Formula & Space group & Method & Result \\
\hline
Au$_2$CoTe$_5$ & P2/m, monoclinic & r²SCAN+rVV10 & calculated density 8.39 g/cm³; ΔE vs. competing phases 29 meV per atom; cohesive energy E$_c$ 3.23 eV atom⁻¹; Fermi-level density of states 0.21 per eV per atom \\
In$_4$C$_4$PH$_{12}$ClF$_{12}$ & R3m, rhombohedral & HSE & calculated E$_g$ 4.19 eV \\